Calculated properties

Calculations on Hf-site Ta complexed with a N interstitial defect in monoclinic HfO$_{2}$ (space group P2$_{1}$/c, No. 14) (charge 0, at a 3-fold site of O, C1 symmetry) with r2SCAN yield a N–O bond length at the defect of 1.486 Å and a total spin magnetic moment of 0 μ_B.